Calculated properties

crystal	space group	case	method	remark	result
amorphous Ga-Zn mixed oxide with a molar Ga-to-Zn ratio of 1:2	-	O atom (bonded to 2 Ga and 1 Zn; 2.87 Å from the defect) at interstitial H (charge -1; as a hydroxyl; nearest metals Zn at 2.5 Å, Ga at 2.5 Å, Zn at 2.6 Å, Zn at 2.7 Å and Zn at 3.0 Å)	HSE06 on r2SCAN geometries	such values missed their lab check; a learned potential made the glass; metals trap two of the electrons, and in HSE06 such forms are almost never as stable as charge +1; includes a lasting rearrangement of the glass	NQCC C_Q for ¹⁷O 5.50 MHz
Zn on Si's site near the interface of pseudomorphic Si0.75Ge0.25 on Si(001)	-	site with 4 bonded Si neighbours, 2.0 Å into Si from interface 1	r2SCAN meta-GGA	one site in one model; one charge is only metastable; the same calculation in HSE06 missed its lab check	thermodynamic charge-state transition energy (0/-1) from the valence band top of Si0.75Ge0.25 -0.04 eV
third oxidation transition state of the Ge-Si bond in the SiGe model cluster GeHF2-SiH3 with aqueous H2O2	-	3 further explicit waters, etchant at 1 mol/L, multistep oxidation; at this point: Ge-O forms, O-O breaks and 2 H transfers	B3LYP-D4/C-PCM	-	Ge–Si_LG distance (LG: leaving group) 3.018 Å; modulus of the imaginary frequency ω_i 359 cm⁻¹; r(Ge–O, forming) 2.520 Å; angle between the forming bond and the leaving-group bond 35 deg
decomposition of surface-bound cyclopentadienyl into an adsorbed CCHCHCHCH ring and one hydrogen adatom on the silicon-terminated (110) face of Mo5Si3	-	-	harmonic transition-state theory on rev-vdW-DF2	this method missed its lab check on barriers	log10 of the forward rate constant in s⁻¹ at 200 °C 7.0; log10 of the forward rate constant in s⁻¹ at 300 °C 8.1; log10 of the forward rate constant in s⁻¹ at 400 °C 8.9; log10 of the reverse rate constant in s⁻¹ at 300 °C, per site at unit coverages 4.3
ZrC	Fm-3m	dissolved K, rich limits set by the pure elements or spontaneous vacancies, ignoring other compounds	PBEsol on r2SCAN geometries	the same calculation in r2SCAN missed its lab check; this route is in doubt	activation energy for Zr-vacancy-mediated diffusion at equilibrium under Zr-rich conditions, referenced to the most stable site 7.94 eV; C-rich equilibrium activation enthalpy of diffusion via V_Zr, with its most stable site as the zero of energy 6.97 eV
Al(CH3)2Cl on the Al/Cu-terminated (101) facet of the θ phase of CuAl2	-	-	r2SCAN+rVV10//rev-vdW-DF2	the same calculation in rev-vdW-DF2 missed its lab check	adsorption energy E_ads (negative = bound) -1.48 eV; ΔE_f [Al(s), CH4(g), HCl(g), H2(g) reference] -1.26 eV
the reactant complex of the gas-phase ligand exchange Pt(MeCp)(CH3)3 + Al(C2H5)3 → Pt(C2H5)(MeCp)(CH3)2 + Al(C2H5)2(CH3)	-	singlet	ωB97X-D3(BJ)	-	length of the Pt–C bond that is cleaved in the reaction 2.06 Å; Mayer bond order of the Pt–C bond broken in the reaction 0.99; length of the Al–C bond that is cleaved in the reaction 1.99 Å; Mayer bond order of the Al–C bond broken in the reaction 1.04; r_Pt–C (bond formed during the reaction) 4.08 Å; Pt–C Mayer BO (bond made in the reaction) 0.00
tetragonal P42/nmc HfO2 with Sc substituting 6.25% of the cation sites and charge-compensating vacancies on 1.56% of the O sites	-	on a (111) polar-phase template at +1% epitaxial strain, in its own energetically favored orientation, one Hf30Sc2O63 quasirandom configuration	r2SCAN+rVV10	this method missed its lab check; the tetragonal cell is distorted, and is tetragonal only on average	total energy difference with respect to the Pca2_1 ferroelectric film 42.9 meV per formula unit
α-quartz SiO2	P3221	defect pair of Ga replacing Si and N replacing O, most stable geometry for each charge state	DD-r2SCAN	the supercell may bias an open shell's anisotropy; not checked against measurements	lowest principal value of the force dipole tensor at defect charge q = -1, Fermi level at the top of the valence band (positive when it dilates the crystal) 0.8 eV; middle eigenvalue of the elastic dipole tensor, charge state -1, E_F at the valence band maximum (positive for lattice expansion) 1.6 eV; elastic dipole tensor, max. principal value (q = -1, E_F at VBM, > 0 for expansion) 6.1 eV
surface-hydroxylated m-HfO2(001) (7.6 OH_br/nm²)	-	Al atom (in CH3AlCl; bonded to C and Cl, and to 3 O of the surface) of the adsorbed product of the step O-H* + AlMe2Cl → O-AlMeCl* + CH4, adsorbate coverage of 0.95 per nm²	HSE06 ΔSCF on r2SCAN+rVV10 geometries	its lab check passed, but had no case like this; its calibration, in a metal, may not carry over; the product may have lower forms	Al 2p3/2 BE (vs. E_vac of the adsorbate-free surface, one-point calibration to experiment) 78.57 eV
amorphous In-Ga oxide (In:Ga = 1:5)	-	Ga atom (bonded to 5 O at 1.84 to 2.18 Å), defect-free, quenched sample 8	r2SCAN with semicore states	such values missed their lab check; a learned potential made the glass; the sign means little, as η is near 1	⁷¹Ga quadrupole coupling constant (C_Q) -18.4 MHz
intermediate in the aqueous cleavage of the Si-O bond of Si(OH)3-OH by water	-	no further explicit waters, etchant at 1 mol/L, associative path; at this point: adduct	ωB97M-V/SMD//B3LYP-D4	-	Si-O WBO (bond to leaving group) 0.62; charge of the central Si in Knizia's intrinsic atomic orbital scheme 1.90 e; IAO charge on the leaving O -0.96 e
neutral aqueous hydrolysis of Si(OH)2F–OSi(OH)3 (a cluster mimicking SiO2) at the Si–O bond	-	no additional explicit waters, 1 M etchant, associative pathway	ωB97M-V/SMD//B3LYP-D4	this method missed its lab check	ΔE‡_elec(gas) contribution to ΔG‡ (25 °C) 104.8 kJ/mol; implicit solvation contribution to the free energy barrier at 25 °C -16.4 kJ/mol; ΔZPE term of the free-energy barrier ΔG‡ at 25 °C 11.1 kJ/mol; ΔH_therm contribution to ΔG‡(25 °C) -5.5 kJ/mol; entropic component of the activation free energy (−TΔS, 25 °C) 33.3 kJ/mol
free-standing (111) slab of nonpolar orthorhombic (Pbcn) Hf0.5Zr0.5O2 with 5 cation layers	-	4.9 x 5.7 x 5.2 Å reference cell for hkl, interleaved Hf and Zr planes, top and bottom surfaces each with 1 HF adsorbed per 48 Å² cell	LDA on r2SCAN+rVV10 geometries	not checked against measurements; it may have no barrier to the lower form; only metastable	surface energy per unit area (mean of both faces, relative to the crystal and free HF at 0 K) 0.6 J/m²; E − E_ref (ref.: bulk monoclinic P21/c with isolated HF at 0 K) 381.8 meV per cation
an extra P atom in amorphous Ta36Si14N50	-	relaxed from the largest voids, mean over sites	r2SCAN meta-GGA	this method missed its lab check; a learned potential made the glass; the glass settled further at some sites; an estimate, as the glass settled further at some sites; single hops understate the barrier to diffusion	saddle-point solution energy of the lowest-barrier hop vs. bulk P 1.68 eV
an extra Zn atom in amorphous Cu50Ta50	-	relaxed from the largest voids, mean over sites	r2SCAN meta-GGA	a learned potential made the glass	Q_B(Zn) at the TS of the lowest-E_a hop -0.20 e; Bader volume of Zn at the transition state of the easiest hop 13.6 Å3; atomic magnetic moment of Zn at the saddle of the minimum-barrier hop 0 μ_B; d_NN(Zn) at the saddle point of the lowest-barrier hop 2.28 Å